compound	space group	method	remark	energy relative to the P3121 structure [meV/atom]
germanium disulfide (GeS$_2$)	No. 205	r²SCAN	doubtful: it includes the strain energy of another functional's geometry	378.3